Simulation summary

[r2SCAN+rVV10] triclinic (H3O)BF4 in #2: mh* (10° from a*) = 7.7 m0, hole effective mass at 10° from [01−1] = 16 m0
[r2SCAN meta-GGA] monoclinic Na3HfV2Se6 in #12: hole effective mass along [010] = 1.8 m0, mh* (9° from a) = 2.3 m0, effective mass of holes at 9° to the ab-plane normal = 7.5 m0